{"formula": "cubic Sc₂OsAg", "sg": "Fm3̄m, no. 225", "xc": "GGA-PBEsol", "electrical resistivity at 300 K [uOhm cm]": 8.9}
{"formula": "monoclinic AuGeAs", "sg": "C2, no. 5", "xc": "optB86b-vdW", "E_form [eV/atom]": -0.06}